adsorbate-free Ir (111) facet, surface Ir atom (bonded to 9 Ir, and to O of the adsorbate; 0.1 Å above the adsorbate-free surface's top heavy atom; one of 4 alike) beside the adsorbed product of the step O2 → O* + O* (O2 dissociates at its O-O bond), coverage 0.98 per nm²
functional: RPBE ΔSCF on r2SCAN+rVV10 geometries
remark: the product may have lower forms
core-level Ir 4f7/2 binding energy (from the Fermi level, calibrated to one measured line): 60.56 eV
core-level Ir 4f7/2 binding-energy shift (relative to the substrate's own line): -0.25 eV